According to DFT (PBEsol), triclinic SiGe3N4O2 (P1) ((001)-plane biaxial strain: +1.5%) (remark: doubtful: two programs disagree under PBEsol) has a strain-induced change in total energy of 3.911 meV atom⁻¹.